Computed values

Q: What does RPBE//r²SCAN+rVV10 give for the reaction N-AlMe2* + NH3 + NH3 → N-AlMe(NH2)* + CH4 + NH3 (co-reactant's ligand exchange; following N-H* + AlMe3 → N-AlMe2* + CH4; the grafted Al is bonded to one N and two NH2 of the surface) on β-Si$_{3}$N$_{4}$(0001) surface with 6.0 NH$_{2}$/nm² and 6.0 NH/nm² (periodic surface cell, 1.50 nm²) (remark: not checked against measurements)?
A: The coadsorption energy of the two molecules prior to reaction (negative when bound) is -0.18 eV and the reaction energy from separated reactants to separated products, best site found is -1.21 eV.

Task: estimate the ωB97M-V//r²SCAN+rVV10 with a CCSD(T) cluster correction result for the etch step (*Si)2(*SiH)SiF + HF(g) + H2O(g) → (*Si)2SiF2 + *SiH2 + H2O(g) (HF breaking the Si-Si dimer bond, with H2O as the proton's relay) on Si(100)-(2×1), with one H on each dimer atom (1.18 nm² cell) (remark: not checked against measurements).
Answer: coadsorption energy of the two molecules before reaction (negative = bound) -0.72 eV, ΔE$_{rxn}$ (separated reactants → separated products) -1.57 eV, energy of reaction from the isolated reactants to the adsorbed products, without desorption -1.80 eV and energy to desorb the gaseous product 0.23 eV

Task: estimate the HSE06-D3(BJ)//r²SCAN+rVV10 result for the etch step (*O)3Si(OH) + HF(g) + MeOH(g) → (*O)3SiF + CH3OH(g) + H2O(g) (HF replacing OH, with MeOH as the proton's relay) on hydroxylated α-cristobalite SiO$_{2}$(101) surface with a single-silanol density of 4.9 OH/nm² (1.63 nm^2 surface supercell) (remark: not checked against measurements).
Answer: coadsorption energy of the two molecules before reaction (negative = bound) -1.36 eV, ΔE$_{rxn}$ (separated reactants → separated products) -0.32 eV, energy of reaction from the isolated reactants to the adsorbed products, without desorption -1.37 eV and total desorption energy of both gaseous products 1.06 eV

Task: estimate the ωB97M-V//r²SCAN+rVV10 result for the etch step *In + *OH + HF(g) + H2O(g) → *In-F + H2O(g) + H2O(g) (HF turning OH into H2O, with H2O as the proton's relay, with its F going to In) on a-InGaZnO$_{4}$ surface, OH coverage 6.9 nm⁻² (1.16 nm^2 surface supercell) (remark: not checked against measurements; one patch of a glass that a learned potential made; the surface is metastable, as it has a lower form).
Answer: coadsorption energy of the two molecules before reaction (negative = bound) -1.54 eV, ΔE$_{rxn}$ (separated reactants → separated products) -0.44 eV, energy of reaction from the isolated reactants to the adsorbed products, without desorption -1.60 eV and total desorption energy of both gaseous products 1.16 eV

Q: What does RPBE//r²SCAN+rVV10 give for the etch step *Sr + *OH + HF(g) + NH3(g) → *Sr-F + H2O(g) + NH3(g) (HF turning OH into H2O, with NH3 as the proton's relay, with its F going to Sr) on hydroxylated tetragonal SrTiO3(001), SrO-ended, with 3.3 OH that bridge two Sr and 3.3 lattice OH per nm² (1.21 nm² cell) (remark: not checked against measurements; the surface is metastable, as it has a lower form)?
A: The coadsorption energy of the two molecules before reaction (negative = bound) is -0.70 eV, the ΔE$_{rxn}$ (separated reactants → separated products) is -0.82 eV, the energy of reaction from the isolated reactants to the adsorbed products, without desorption is -1.36 eV and the total desorption energy of both gaseous products is 0.54 eV.

Q: What does rev-vdW-DF2//r²SCAN+rVV10 give for the etch step *AlF + *N + HF(g) + HF(g) → *AlF-F + *N-H + HF(g) (HF splitting its H-F bond over AlF and N, with a second HF as the proton's relay) on AlN(10-10), with one F on each top Al and one H on each top N (0.93 nm² cell) (remark: not checked against measurements)?
A: The coadsorption energy E$_{coads}$ of both reactant molecules (negative = bound) is -0.95 eV, the ΔE (separated reactants → separated products) is 0.16 eV, the ΔE$_{rxn}$ from isolated reactants to adsorbed products (before desorption) is -0.28 eV and the E$_{des}$ of the gaseous product is 0.44 eV.

Q: What does ωB97M-V//r²SCAN+rVV10 give for the etch step *Al + *OH + HCl(g) + H2O(g) → *Al-Cl + H2O(g) + H2O(g) (HCl turning OH into H2O, with H2O as the proton's relay) on a-Al$_{2}$O$_{3}$ surface, OH coverage 7.2 nm⁻² (1.11 nm^2 surface supercell) (remark: not checked against measurements; one patch of a glass that a learned potential made; the surface is metastable, as it has a lower form)?
A: The coadsorption energy of the two molecules before reaction (negative = bound) is -1.27 eV.

Q: What does rev-vdW-DF2//r²SCAN+rVV10 give for the etch step (*Ge)(*GeH)(*Si)Si(OH) + H2O(g) + H2O(g) → (*Ge)(*GeH)Si(OH)2 + *SiH + H2O(g) (H2O breaking the Si-Si back bond, with a second H2O as the proton's relay) on (100) surface of Si$_{0.5}$Ge$_{0.5}$ in the 2×1 reconstruction with one H at each end of every dimer (silicon atom with starting bonds of 1.66 Å to oxygen, 2.36 Å to silicon and 2.41 and 2.47 Å to germanium, losing the 2.36 Å bond, 1.22 nm² simulation cell) (remark: not checked against measurements; one random arrangement of the alloy)?
A: The coadsorption energy E$_{coads}$ of both reactant molecules (negative = bound) is -0.90 eV, the ΔE (separated reactants → separated products) is -0.42 eV, the ΔE$_{rxn}$ (separated reactants → separated products, best site found) is -0.48 eV, the ΔE$_{rxn}$ from isolated reactants to adsorbed products (before desorption) is -0.79 eV and the E$_{des}$ of the gaseous product is 0.37 eV.

Q: What does rev-vdW-DF2//r²SCAN+rVV10 give for the etch step *HfF4 + *O + HF(g) + H2O(g) → *HfF4-F + *O-H + H2O(g) (HF splitting its H-F bond over HfF4 and O, with H2O as the proton's relay) on amorphous HfO$_{2}$ (6.7 F nm⁻²) (starting geometry around one Hf atom: Hf-O bonds of 1.96, 2.03, 2.03 Å, Hf-F bonds of 2.16, 2.18, 2.25, 2.43 Å, in a cell of 1.19 nm²) (remark: not checked against measurements; one patch of a glass that a learned potential made; one site of one small amorphous model; the surface is metastable, as it has a lower form)?
A: The coadsorption energy of the two molecules before reaction (negative = bound) is -1.73 eV.

Q: What does HSE06-D3(BJ)//r²SCAN+rVV10 give for the etch step (*Ge)SiI3 + HF(g) + H2O(g) → *GeH + H2O(g) + SiI3F(g) (HF breaking the last Si-Ge back bond, with H2O as the proton's relay) on H-Ge(111) surface with each top Ge atom singly terminated (supercell cross-section 1.25 nm²) (remark: not checked against measurements)?
A: The coadsorption energy E$_{coads}$ of both reactant molecules (negative = bound) is -0.79 eV, the ΔE (separated reactants → separated products) is -0.05 eV, the ΔE$_{rxn}$ from isolated reactants to adsorbed products (before desorption) is -0.81 eV and the total desorption energy of the two gaseous products is 0.76 eV.

Q: What does RPBE//r²SCAN+rVV10 give for the etch step (*NH)2(*O)SiF + HF(g) + H2O(g) → (*NH)(*O)SiF2 + *NH2 + H2O(g) (HF breaking the Si-N back bond, with H2O as the proton's relay) on amorphous Si2N2O with 1.7 NH2, 3.4 OH and 3.4 NH per nm² (at the Si that starts bonded to F at 1.59, O at 1.64, N at 1.69 and N at 1.71 Å, whose 1.71 Å bond breaks, 1.18 nm² cell) (remark: not checked against measurements; one patch of a glass that a learned potential made; one site of one small amorphous model; the surface is metastable, as it has a lower form)?
A: The coadsorption energy E$_{coads}$ of both reactant molecules (negative = bound) is -0.45 eV.

Task: estimate the HSE06-D3(BJ)//r²SCAN+rVV10 result for the etch step *GaCl + *N + HF(g) + H2O(g) → *GaCl-F + *N-H + H2O(g) (HF splitting its H-F bond over GaCl and N, with H2O as the proton's relay) on GaN(0001), with three Cl for every four top Ga atoms (N site, starting N-Ga bonds (Å): 1.93, 1.94, 1.95, 1.98, cell 1.05 nm²) (remark: not checked against measurements; other bonds change too; the polar slab has an unscreened field).
Answer: coadsorption energy of the two molecules before reaction (negative = bound) -1.24 eV

Task: estimate the RPBE//r²SCAN+rVV10 result for the etch step *Ti + *OH + HF(g) + HF(g) → *Ti-F + HF(g) + H2O(g) (HF turning OH into H2O, with a second HF as the proton's relay) on anatase TiO$_{2}$(001) hydroxylated to 4.7 terminal OH per nm² (1.28 nm^2 surface supercell) (remark: not checked against measurements).
Answer: coadsorption energy of the two molecules before reaction (negative = bound) -0.73 eV and overall reaction energy at the most favorable site found, separated reactants to separated products -0.53 eV